DFT results

Formula & Space group & System & Theory & Result & measured \\
\hline
MnFeCo₄Ni₂ & P3m1, #156 & -2% (0001) biaxial strain & WC & DOS near EF (about ±0.2 eV) 1.149 states/eV per atom; spin polarization near EF -25.76 %; maximum atom-resolved spin moment 2.223 μB & - \\
Ge₂SbGaTe₅ & P3m1, #156 & +0.5% (0001) biaxial strain & WC & DOS near EF (about ±0.2 eV) 0.283 states/eV per atom & - \\
Bi₂RuAlO₆ & C2/m, #12 & - & LDA & DOS near EF (about ±0.2 eV) 0.421 states/eV per atom & - \\
Cu & Fm-3m & - & PBE & DOS near EF (about ±0.2 eV) 0.292 states/eV per atom; mean Fermi velocity ⟨vF⟩ 11.27 10⁵ m/s; shear modulus (VRH average) 53.48 GPa; Young's modulus (Voigt–Reuss–Hill average) 143.0 GPa; elastic tensor component C11 180.7 GPa; elastic tensor component C12 129.4 GPa & shear modulus 44.1 GPa (fcc, polycrystal, annealed bar), Young's modulus 117 GPa (bulk material), C11 168.4 GPa (fcc), C12 121 GPa (single crystal, 300 K) \\
TaNbCN & P3m1 & +1% uniaxial strain along [1-100], other dimensions held & PBEsol & DOS near EF (about ±0.2 eV) 0.512 states/eV per atom; mean Fermi velocity ⟨vF⟩ 3.708 10⁵ m/s & - \\
RuCoPtSi6 & P3m1 & - & PW91 & DOS near EF (about ±0.2 eV) 0.360 states/eV per atom & - \\
NiCu₂Al₂ & R3m, #160 & - & PBEsol & DOS near EF (about ±0.2 eV) 0.469 states/eV per atom & - \\
WRuN2 & P3m1 & - & PBEsol & DOS near EF (about ±0.2 eV) 0.563 states/eV per atom; shear modulus (VRH average) 85.42 GPa; Young's modulus (Voigt–Reuss–Hill average) 233.6 GPa; elastic tensor component C11 385.3 GPa; elastic tensor component C12 169.0 GPa; elastic tensor component C13 264.4 GPa & - \\
Ti₂Ga & P6₃/mmc, #194 & +2% strain applied along the [112̄0] axis & TPSS & DOS near EF (about ±0.2 eV) 1.193 states/eV per atom & - \\
AsMn2SbO6 & R3m & +3% biaxial strain in the (0001) plane & PBE & DOS near EF (about ±0.2 eV) 0.160 states/eV per atom; spin polarization near EF 100 %; maximum atom-resolved spin moment 3.756 μB; avg. in-plane stress (+ = tension) 6.432 GPa & - \\
ZnAg₂Ge & Fm3̄m, #225 & - & PBE & DOS near EF (about ±0.2 eV) 0.321 states/eV per atom; mean Fermi velocity ⟨vF⟩ 10.00 10⁵ m/s; elastic tensor component C11 69.57 GPa; elastic tensor component C12 81.31 GPa; elastic tensor component C44 12.73 GPa; unscreened plasma energy averaged over polarisation directions 6.867 eV & - \\
TiRh & P4/mmm & +3.6% biaxial strain in the (001) plane, other dimensions held & rSCAN & DOS near EF (about ±0.2 eV) 1.243 states/eV per atom; mean Fermi velocity ⟨vF⟩ 3.440 10⁵ m/s & - \\